First-principles data

GGA-PBEsol run on CdZnSSe (space group No. 156), lattice parameters set to HgZnSSe values finished: lowest optical phonon at the zone centre (negative if imaginary) = 47.35 cm⁻¹
SevenNet-l3i5 (machine-learned potential) run on Sn2HfRuO6 (space group No. 225) finished: lowest optical phonon at the zone centre (negative if imaginary) = -169.1 cm⁻¹
GGA-PBE run on Cu2TeSe (space group P-6m2), -2% biaxial strain in the (0001) plane finished: lowest optical phonon at the zone centre (negative if imaginary) = 87.72 cm⁻¹
PET-OMAD-S (machine-learned potential) run on Mg2ZrTiS6 (space group No. 146), -3% axial strain along [11-20] at fixed cross-section finished: lowest optical phonon at the zone centre (negative if imaginary) = 94.61 cm⁻¹
GGA-PBE run on wurtzite gallium phosphide finished: lowest optical phonon at the zone centre (negative if imaginary) = 76.88 cm⁻¹
GGA-PBEsol run on TlGeBrI2 (space group Cm) finished: lowest optical phonon at the zone centre (negative if imaginary) = 10.66 cm⁻¹
MACE-MPA-0 (machine-learned potential) run on MnFeCoNi5 (space group Pmm2) finished: lowest optical phonon at the zone centre (negative if imaginary) = 145.4 cm⁻¹
PET-OMAD-S (machine-learned potential) run on Li2PdH4 (space group No. 139) finished: lowest optical phonon at the zone centre (negative if imaginary) = 242.9 cm⁻¹
MACE-MPA-0 (machine-learned potential) run on Na3H6PO7 (space group No. 146) finished: lowest optical phonon at the zone centre (negative if imaginary) = 107.3 cm⁻¹
r²SCAN run on YSc4N5 (space group C2/m) finished: lowest optical phonon at the zone centre (negative if imaginary) = 179.3 cm⁻¹
PET-OMat-S (machine-learned potential) run on hcp aluminum, under biaxial strain of +0.5% in the (0001) plane finished: lowest optical phonon at the zone centre (negative if imaginary) = 121.9 cm⁻¹
GGA-PBE run on WSeTe, free-standing 2D crystal, under an in-plane biaxial strain of -1% finished: lowest optical phonon at the zone centre (negative if imaginary) = 136.3 cm⁻¹